First-principles data

PBEsol+DMFT gives RuPt (space group R-3m, no. 166) a maximum long-time d-shell magnetic moment in the paramagnetic phase of 0.241 μB, a maximum short-time (τ = 0) d-shell moment of 1.619 μB and a quasiparticle mass renormalization of 1.179.

PBEsol+DMFT gives IrMn3N (space group Pm-3m, no. 221) (remark: not the ground state) a maximum long-time d-shell magnetic moment in the paramagnetic phase of 1.264 μB, a maximum short-time (τ = 0) d-shell moment of 2.360 μB and a quasiparticle mass renormalization of 2.506.

PBEsol+DMFT gives RhNi5Cu4 (space group P4/mmm) a maximum long-time d-shell magnetic moment in the paramagnetic phase of 0.310 μB, a maximum short-time (τ = 0) d-shell moment of 1.247 μB and a quasiparticle mass renormalization of 1.859.

PBEsol+DMFT predicts that InNi2CoSb (space group P3m1, no. 156) has a maximum long-time d-shell magnetic moment in the paramagnetic phase of 0.381 μB, a maximum short-time (τ = 0) d-shell moment of 1.437 μB and a quasiparticle mass renormalization of 1.574.

PBEsol+DMFT predicts that AgPt2PdO6 (space group Cmmm, no. 65) (+1.6% (001) biaxial strain) has a maximum long-time d-shell magnetic moment in the paramagnetic phase of 0.000 μB, a maximum short-time (τ = 0) d-shell moment of 0.844 μB and a quasiparticle mass renormalization of 1.000.

PBEsol+DMFT gives Ga2MnSbO8 (space group Cmmm, no. 65) a maximum long-time d-shell magnetic moment in the paramagnetic phase of 2.287 μB, a maximum short-time (τ = 0) d-shell moment of 2.690 μB and a quasiparticle mass renormalization of 1.845.

PBEsol+DMFT gives CoGaF6 (space group R-3, no. 148) (uniaxial [0001] strain of -0.75%) a maximum long-time d-shell magnetic moment in the paramagnetic phase of 3.819 μB and a maximum short-time (τ = 0) d-shell moment of 3.840 μB.

PBEsol+DMFT predicts that cubic FeBaO3 (uniaxial [111] strain of +1.2%) has a maximum long-time d-shell magnetic moment in the paramagnetic phase of 3.821 μB and a maximum short-time (τ = 0) d-shell moment of 3.975 μB.

PBEsol+DMFT predicts that AlPt6Cr (space group P4/mmm, no. 123) has a maximum long-time d-shell magnetic moment in the paramagnetic phase of 3.354 μB and a maximum short-time (τ = 0) d-shell moment of 3.640 μB.

PBEsol+DMFT predicts that Pt2RhFe5 (space group I4/mmm, no. 139) has a maximum long-time d-shell magnetic moment in the paramagnetic phase of 2.207 μB and a maximum short-time (τ = 0) d-shell moment of 2.591 μB.

PBEsol+DMFT gives GaNi3Co4 (space group I4/mmm, no. 139) (-1% (001) biaxial strain) a maximum long-time d-shell magnetic moment in the paramagnetic phase of 0.849 μB, a maximum short-time (τ = 0) d-shell moment of 1.605 μB and a quasiparticle mass renormalization of 2.262.

PBEsol+DMFT predicts that Ni3Ba2O5 (space group Immm, no. 71) (constrained to the Ba2Cu3O5 lattice) has a maximum long-time d-shell magnetic moment in the paramagnetic phase of 1.879 μB and a maximum short-time (τ = 0) d-shell moment of 1.913 μB.

PBEsol+DMFT gives MnIrO4 (space group P21) (on the lattice of MnCoO4) a maximum long-time d-shell magnetic moment in the paramagnetic phase of 2.921 μB and a maximum short-time (τ = 0) d-shell moment of 3.136 μB.

PBEsol+DMFT predicts that Pt2MnSb (space group I4/mmm, no. 139) has a maximum long-time d-shell magnetic moment in the paramagnetic phase of 3.680 μB and a maximum short-time (τ = 0) d-shell moment of 3.801 μB.

PBEsol+DMFT predicts that VNiO4 (space group P2/c, no. 13) (constrained to the FeVO4 lattice) has a maximum long-time d-shell magnetic moment in the paramagnetic phase of 1.019 μB, a maximum short-time (τ = 0) d-shell moment of 1.494 μB and a quasiparticle mass renormalization of 3.071.

PBEsol+DMFT predicts that TiPt2Al (space group P4/mmm) has a maximum long-time d-shell magnetic moment in the paramagnetic phase of 0.284 μB, a maximum short-time (τ = 0) d-shell moment of 1.640 μB and a quasiparticle mass renormalization of 1.175.

PBEsol+DMFT gives CuNiMg2 (space group Fm-3m, no. 225) a maximum long-time d-shell magnetic moment in the paramagnetic phase of 0.062 μB, a maximum short-time (τ = 0) d-shell moment of 0.847 μB and a quasiparticle mass renormalization of 1.138.

PBEsol+DMFT gives Nb3Mn5Co3Zn (space group P3m1) a maximum long-time d-shell magnetic moment in the paramagnetic phase of 0.790 μB, a maximum short-time (τ = 0) d-shell moment of 2.164 μB and a quasiparticle mass renormalization of 1.570.

PBEsol+DMFT gives Ti2Si (space group I4/mcm, no. 140) a maximum long-time d-shell magnetic moment in the paramagnetic phase of 0.068 μB, a maximum short-time (τ = 0) d-shell moment of 1.646 μB and a quasiparticle mass renormalization of 1.170.

PBEsol+DMFT predicts that D022 NbPd3 (space group I4/mmm) (-1.2% biaxial strain in the (001) plane) has a maximum long-time d-shell magnetic moment in the paramagnetic phase of 0.176 μB, a maximum short-time (τ = 0) d-shell moment of 1.768 μB and a quasiparticle mass renormalization of 1.147.

PBEsol+DMFT predicts that TiAl3-type Pt3V has a maximum long-time d-shell magnetic moment in the paramagnetic phase of 0.607 μB, a maximum short-time (τ = 0) d-shell moment of 1.954 μB and a quasiparticle mass renormalization of 1.363.

PBEsol+DMFT predicts that Co2Ni3 (space group Immm) (on the lattice of Rh2Ni3) has a maximum long-time d-shell magnetic moment in the paramagnetic phase of 1.529 μB, a maximum short-time (τ = 0) d-shell moment of 1.847 μB and a quasiparticle mass renormalization of 4.234.

PBEsol+DMFT gives Fe2Pd3Ni3 (space group Pmmm) a maximum long-time d-shell magnetic moment in the paramagnetic phase of 2.795 μB and a maximum short-time (τ = 0) d-shell moment of 2.939 μB.

PBEsol+DMFT gives CrO (space group P42/mmc, no. 131) (-1.6% (001) biaxial strain) a maximum long-time d-shell magnetic moment in the paramagnetic phase of 3.714 μB and a maximum short-time (τ = 0) d-shell moment of 3.805 μB.

PBEsol+DMFT gives CaMoO3 (space group I4/mcm) (on the lattice of SrMoO3) a maximum long-time d-shell magnetic moment in the paramagnetic phase of 0.729 μB, a maximum short-time (τ = 0) d-shell moment of 1.829 μB and a quasiparticle mass renormalization of 1.763.

PBEsol+DMFT predicts that MnSn2 (space group I4/mcm) (+2.4% uniaxial strain along [001], other dimensions held) has a maximum long-time d-shell magnetic moment in the paramagnetic phase of 2.306 μB and a maximum short-time (τ = 0) d-shell moment of 2.837 μB.

PBEsol+DMFT predicts that Al4Fe5Cr (space group P4/mmm, no. 123) has a maximum long-time d-shell magnetic moment in the paramagnetic phase of 0.573 μB, a maximum short-time (τ = 0) d-shell moment of 2.006 μB and a quasiparticle mass renormalization of 1.631.

PBEsol+DMFT gives Sc2CoO (space group R-3m, no. 166) (uniaxial [0001] strain of -1%) a maximum long-time d-shell magnetic moment in the paramagnetic phase of 0.266 μB, a maximum short-time (τ = 0) d-shell moment of 1.427 μB and a quasiparticle mass renormalization of 1.292.

PBEsol+DMFT predicts that Au3Cr (space group Pm-3m, no. 221) (-1% (001) biaxial strain) has a maximum long-time d-shell magnetic moment in the paramagnetic phase of 4.479 μB and a maximum short-time (τ = 0) d-shell moment of 4.540 μB.

PBEsol+DMFT gives Na2ScTiO4 (space group P2/m) (on the lattice of Na2ScCrO4) a maximum long-time d-shell magnetic moment in the paramagnetic phase of 0.881 μB and a maximum short-time (τ = 0) d-shell moment of 1.336 μB.

PBEsol+DMFT gives FePd2Ni (space group I4/mmm) a maximum long-time d-shell magnetic moment in the paramagnetic phase of 2.852 μB and a maximum short-time (τ = 0) d-shell moment of 2.985 μB.

PBEsol+DMFT predicts that NiCoFe2B4 (space group Amm2, no. 38) (+0.5% (010) biaxial strain) has a maximum long-time d-shell magnetic moment in the paramagnetic phase of 0.541 μB, a maximum short-time (τ = 0) d-shell moment of 1.767 μB and a quasiparticle mass renormalization of 1.915.